{"compound": "gallium nitride", "system": "Mg_{Ga}–B_{Ga}, charge -1, atom: B with 4 N at 1.59 to 1.70 Å, part of the defect", "method": "DFT-r2SCAN", "B Bader charge q (ground state) [e]": 2.17}
{"compound": "clean (001) face of TiSi2 in the C54 structure", "system": "B atom (in B2H6; bonded to 4 H, and to Ti of the surface) of reacted B2H6 (rearranged), areal coverage of 0.64 per square nanometer", "method": "r2SCAN on r2SCAN+rVV10 geometries", "remark": "the thin slab distorts; the surface is metastable, as it has a lower form; other products may be lower", "ground-state QTAIM charge of B [e]": 1.72, "final-state Bader charge of B, including the core-hole charge [e]": -0.14, "extra electrons in the adsorbate's Bader volumes with the core hole relative to the ground state (overestimate of charge transfer)": 0.54}
{"compound": "Ir(111), with a quarter layer of O in fcc hollows (2×2)", "system": "B atom (in B2H4; bonded to 4 H and B) of reacted B2H6 (split into B2H4 (on Ir and O) and 2 × H (on Ir)), coverage 0.98 per nm²", "method": "r2SCAN on r2SCAN+rVV10 geometries", "remark": "other products may be lower", "ground-state QTAIM charge of B [e]": 1.77, "final-state Bader charge of B, including the core-hole charge [e]": -0.22, "extra electrons in the adsorbate's Bader volumes with the core hole relative to the ground state (overestimate of charge transfer)": 0.56}
{"compound": "aluminum nitride", "system": "Vac_{N}–B_{Al}, charge +3, atom: B with 3 N at 1.52 to 1.53 Å, part of the defect", "method": "DFT-r2SCAN", "B Bader charge q (ground state) [e]": 2.16}
{"compound": "hexagonal silicon carbide", "space_group": "P6_3mc, no. 186", "system": "substitutional B on the C site at the (4,2) single Shockley stacking fault on the (0001) plane, 6H polytype, Zhdanov symbol read towards the Si-terminated face, charge state q = -1", "method": "DFT-r2SCAN", "Bader charge of B at the site nearest the fault plane [e]": -2.93, "d_min(B–X) at the site nearest the fault plane, X = any neighboring atom [angstrom]": 1.908, "net atomic charge of B from Bader analysis, far from the fault [e]": -2.93, "shortest bond length of B in the bulk-like region away from the fault [angstrom]": 1.908}
{"compound": "monoclinic hafnium oxide", "system": "B_{i}, charge +3, atom: B with 4 O at 1.43 to 1.52 Å and 3 Hf at 2.36 to 2.56 Å, part of the defect", "method": "DFT-r2SCAN", "B Bader charge q (ground state) [e]": 2.34}
{"compound": "bare Co(0001)", "system": "B atom (in BCl; bonded to Cl, and to 3 Co of the surface) of reacted BCl3 (split into BCl (on Co) and 2 × Cl (on Co)), coverage 1.19 per nm²", "method": "r2SCAN on r2SCAN+rVV10 geometries", "remark": "other products may be lower", "ground-state QTAIM charge of B [e]": 0.58, "final-state Bader charge of B, including the core-hole charge [e]": -0.38, "B local magnetic moment (spin part, ground state) [μ_B]": -0.13, "spin moment on the boron atom in the core-hole final state [μ_B]": -0.10, "extra electrons in the adsorbate's Bader volumes with the core hole relative to the ground state (overestimate of charge transfer)": 1.46}
{"compound": "Mo(110)-(2×1) with 0.5 ML of O in threefold hollow sites", "system": "B atom (in BH2; bonded to 2 H, and to O of the surface) of reacted B2H6 (split into B2H5 (on Mo and O) and H (on Mo)), areal coverage of 0.89 per square nanometer", "method": "r2SCAN on r2SCAN+rVV10 geometries", "remark": "other products may be lower", "ground-state QTAIM charge of B [e]": 1.94, "final-state Bader charge of B, including the core-hole charge [e]": 0.50, "extra electrons in the adsorbate's Bader volumes with the core hole relative to the ground state (overestimate of charge transfer)": 0.76}
{"compound": "h-boron nitride", "system": "Vac_{N}–Vac_{B}, at the measured lattice, charge 0, atom: B with 3 N at 1.45 to 1.54 Å, 2.1 Å from the defect", "method": "DFT-r2SCAN", "B Bader charge q (ground state) [e]": 2.18, "shift in the QTAIM atomic charge of B from its value in the defect-free crystal [e]": -0.04}
{"compound": "cubic gallium arsenide", "space_group": "F-43m, no. 216", "system": "B substituting for Ga at an extrinsic stacking fault (ESF) on (111), charge state 0", "method": "r2SCAN (VASP)", "Bader charge of B at the site nearest the fault plane [e]": 0.2, "minimum B–As separation for the site nearest the fault plane [angstrom]": 2.171, "off-center displacement of B at the site closest to the fault plane [angstrom]": 0.00, "net atomic charge of B from Bader analysis, far from the fault [e]": 0.2, "distance from B to its nearest As neighbor in the bulk-like region far from the fault [angstrom]": 2.173, "B off-site displacement (far from the fault plane) [angstrom]": 0.00}
{"compound": "an extra B atom in amorphous WN", "system": "relaxed from the largest voids, mean over sites", "method": "DFT-r2SCAN", "remark": "a learned potential made the glass", "electrons lost by B at the lowest-barrier hop's transition state (Bader analysis) [e]": 1.36, "atomic volume of B from Bader analysis, saddle point of the easiest hop [Å³]": 4.1, "local magnetic moment of B at the transition state of the lowest-barrier jump [μ_B]": 0.0, "first-neighbor distance of B at the saddle of the hop with the lowest activation energy [angstrom]": 1.42}
{"compound": "orthorhombic disilicon dinitride oxide", "space_group": "Cmc2_1, no. 36", "system": "Vac_{N}–B_{Si}, charge 0, atom: B with 1 O at 1.38 Å and 2 N at 1.46 to 1.49 Å, part of the defect", "method": "DFT-r2SCAN", "B Bader charge q (ground state) [e]": 2.28}
{"compound": "germanium", "system": "B_{Ge}–As_{Ge}, at the measured lattice, charge 0, atom: B with 3 Ge at 2.15 Å and 1 As at 2.18 Å, part of the defect", "method": "DFT-r2SCAN", "B Bader charge q (ground state) [e]": -0.17}
{"compound": "magnesium oxide", "system": "H_{i}–B_{Mg}, charge 0, atom: B with 1 H at 1.14 Å, 3 O at 1.56 Å and 3 Mg at 2.51 Å, part of the defect", "method": "DFT-r2SCAN", "B Bader charge q (ground state) [e]": 2.16}
{"compound": "Ru", "space_group": "P63/mmc", "system": "interstitial B at the I2 stacking fault on (0001)", "method": "DFT-r2SCAN", "net atomic charge of B from Bader analysis, lowest-energy site in the fault [e]": -0.14, "distance between boron and its closest atom at the energetically most favorable site in the fault [angstrom]": 2.054, "net atomic charge of B from Bader analysis, far from the fault [e]": -0.12, "shortest bond length of B in the bulk-like region away from the fault [angstrom]": 2.018, "relaxation volume at a bulk-like site far from the fault plane [Å³]": 8.7}
{"compound": "H–Si(100)(2×1) with one Si–H bond per dimer atom", "system": "B atom (in B2H5; bonded to 4 H and B) of the adsorbed product of the step Si-H* + B2H6 → Si-B2H5* + H2, areal coverage of 0.85 per square nanometer", "method": "r2SCAN on r2SCAN+rVV10 geometries", "remark": "the product may have lower forms", "ground-state QTAIM charge of B [e]": 1.81}
{"compound": "amorphous SiO2 bearing 4.1 OH groups per square nanometer", "system": "B atom (bonded to 3 Cl, and to O of the surface) of intact adsorbed BCl3, areal coverage of 0.69 per square nanometer", "method": "r2SCAN on r2SCAN+rVV10 geometries", "remark": "one small patch, and a learned potential made the glass; the surface is metastable, as it has a lower form", "ground-state QTAIM charge of B [e]": 2.13, "final-state Bader charge of B, including the core-hole charge [e]": 0.90, "extra electrons in the adsorbate's Bader volumes with the core hole relative to the ground state (overestimate of charge transfer)": 0.36}
{"compound": "gaseous triethylborane (BEt3)", "system": "B atom (bonded to 3 C), molecule in vacuo", "method": "r2SCAN on r2SCAN+rVV10 geometries", "ground-state QTAIM charge of B [e]": 1.98, "final-state Bader charge of B, including the core-hole charge [e]": 0.13}
{"compound": "excess B atom in non-crystalline Ta50Si20N30", "system": "geometry-optimized from the largest cavities, site average", "method": "DFT-r2SCAN", "remark": "a learned potential made the glass", "q_Bader(B) at the energy minimum [e]": -0.26, "Bader volume of B at rest [Å³]": 9.2, "magnetic moment of B at rest [μ_B]": 0.0, "shortest B–X distance (X = any atom), relaxed geometry [angstrom]": 1.70}
{"compound": "amorphous Si3N4 with areal densities of 4.3 × 10¹⁴ NH2/cm² and 4.3 × 10¹⁴ NH/cm²", "system": "B atom (in B2H6; bonded to 3 H, and to N of the surface) of reacted B2H6 (rearranged), areal coverage of 0.86 per square nanometer", "method": "r2SCAN on r2SCAN+rVV10 geometries", "remark": "one small patch, and a learned potential made the glass; the surface is metastable, as it has a lower form; other products may be lower", "ground-state QTAIM charge of B [e]": 1.88, "final-state Bader charge of B, including the core-hole charge [e]": 0.26, "extra electrons in the adsorbate's Bader volumes with the core hole relative to the ground state (overestimate of charge transfer)": 0.51}
{"compound": "hydroxylated α-Al2O3(0001), with 15.3 bridging OH per nm²", "system": "B atom (bonded to 3 Br, and to O of the surface) of intact adsorbed BBr3, coverage 0.73 per nm²", "method": "r2SCAN on r2SCAN+rVV10 geometries", "remark": "a bond of the surface opens", "ground-state QTAIM charge of B [e]": 1.81, "final-state Bader charge of B, including the core-hole charge [e]": 0.62, "extra electrons in the adsorbate's Bader volumes with the core hole relative to the ground state (overestimate of charge transfer)": 0.43}
{"compound": "hexagonal tantalum nitride", "space_group": "P-6m2, no. 187", "system": "B_{i}, alternative low-energy site, B coordinated by 3 N, 1.70 Å from the nearest ideal N position", "method": "DFT-r2SCAN", "Bader charge on B [e]": 0.81, "volume of the B atom's Bader basin [Å³]": 4.6}
{"compound": "cubic scandium trialuminide", "space_group": "Pm-3m, no. 221", "system": "migration of the boron interstitial, at the top of the highest barrier on the 3D diffusion pathway, 4 Al and 2 Sc neighboring B", "method": "DFT-r2SCAN", "Bader charge on B [e]": -2.86, "volume of the B atom's Bader basin [Å³]": 19.9}
{"compound": "cubic rhodium aluminide", "space_group": "Pm-3m, no. 221", "system": "boron trapped by the aluminum vacancy, B coordinated by 4 Rh and 1 Al", "method": "DFT-r2SCAN", "Bader charge on B [e]": 0.03, "volume of the B atom's Bader basin [Å³]": 8.7}
{"compound": "clean m-ZrO2(-111)", "system": "B atom (in B2H6; bonded to 4 H, and to Zr of the surface) of reacted B2H6 (rearranged), areal coverage of 0.75 per square nanometer", "method": "r2SCAN on r2SCAN+rVV10 geometries", "remark": "other products may be lower", "ground-state QTAIM charge of B [e]": 1.75, "final-state Bader charge of B, including the core-hole charge [e]": -0.04, "extra electrons in the adsorbate's Bader volumes with the core hole relative to the ground state (overestimate of charge transfer)": 0.23}
{"compound": "bare (110) face of RuAl", "system": "B atom (bonded to 3 H, and to 2 Ru and Al of the surface) of intact adsorbed BH3, areal coverage of 1.00 per square nanometer", "method": "r2SCAN on r2SCAN+rVV10 geometries", "remark": "partly dissociated, with a bond stretched by over 18%", "ground-state QTAIM charge of B [e]": 0.84, "final-state Bader charge of B, including the core-hole charge [e]": -0.56, "extra electrons in the adsorbate's Bader volumes with the core hole relative to the ground state (overestimate of charge transfer)": 1.11}
{"compound": "amorphous InGaZnO4 bearing 6.9 OH groups per square nanometer", "system": "B atom (bonded to 3 F, and to O of the surface) of intact adsorbed BF3, areal coverage of 0.86 per square nanometer", "method": "r2SCAN on r2SCAN+rVV10 geometries", "remark": "one small patch, and a learned potential made the glass; the surface is metastable, as it has a lower form; partly dissociated, with a bond stretched by over 18%; a bond of the surface opens", "ground-state QTAIM charge of B [e]": 2.44, "final-state Bader charge of B, including the core-hole charge [e]": 2.27, "extra electrons in the adsorbate's Bader volumes with the core hole relative to the ground state (overestimate of charge transfer)": 0.50}
{"compound": "one boron atom introduced into the amorphous MoN structure", "system": "in one cell, at the highest saddle of the easiest endless path, with nearby atoms N 1.97, Mo 2.02, Mo 2.04, Mo 2.25, Mo 2.25, Mo 2.55 Å away", "method": "DFT-r2SCAN", "remark": "a learned potential made the glass", "Bader charge on B [e]": -0.52, "est. partial vol. of B [Å³]": 7.1, "maximum atomic displacement in the host (occurring for Mo) [angstrom]": 0.81}
{"compound": "an extra B atom in amorphous Ta2N", "system": "relaxed from the largest voids, mean over sites", "method": "DFT-r2SCAN", "remark": "a learned potential made the glass", "q_Bader(B) at the energy minimum [e]": -0.84, "Bader volume of B at rest [Å³]": 11.3, "magnetic moment of B at rest [μ_B]": 0.0, "shortest B–X distance (X = any atom), relaxed geometry [angstrom]": 2.02}
{"compound": "clean Si-Co-Si trilayer-terminated CoSi2(111)", "system": "B atom (in B2H5; bonded to 4 H and B) of reacted B2H6 (split into B2H5 (on Co and Si) and H (on Co)), areal coverage of 0.91 per square nanometer", "method": "r2SCAN on r2SCAN+rVV10 geometries", "remark": "other products may be lower", "ground-state QTAIM charge of B [e]": 1.79, "final-state Bader charge of B, including the core-hole charge [e]": -0.20, "extra electrons in the adsorbate's Bader volumes with the core hole relative to the ground state (overestimate of charge transfer)": 0.80}
{"compound": "cubic gallium antimonide", "space_group": "F-43m, no. 216", "system": "boron replacing gallium at the intrinsic stacking fault on the (111) plane, charge state 0", "method": "DFT-r2SCAN", "Bader charge of B at the site nearest the fault plane [e]": -0.33, "d_min(B–X) at the site nearest the fault plane, X = any neighboring atom [angstrom]": 2.366, "net atomic charge of B from Bader analysis, far from the fault [e]": -0.33, "shortest bond length of B in the bulk-like region away from the fault [angstrom]": 2.371, "relaxation volume at a bulk-like site far from the fault plane [Å³]": -25.2}
{"compound": "B_Ta in a-TaN", "system": "averaged over sites", "method": "DFT-r2SCAN", "remark": "a learned potential made the glass", "Bader charge of B [e]": 1.90, "VB(B) [Å³]": 3.3, "magnetic moment per B atom [μ_B]": 0.0, "NN distance around B [angstrom]": 1.45}